Simulation summary

## KMgInP2 (space group C2/m)
r²SCAN+rVV10 results
Bader volume averaged over K sites: 23.9 Å3
Bader volume averaged over Mg sites: 6.3 Å3
Bader volume averaged over In sites: 23.2 Å3
Bader volume averaged over P sites: 40.0 Å3

## HfTiSn (space group P63/mmc)
r2SCAN meta-GGA results
size of the spin moment per titanium atom with spin-orbit interaction included: 0.34 μB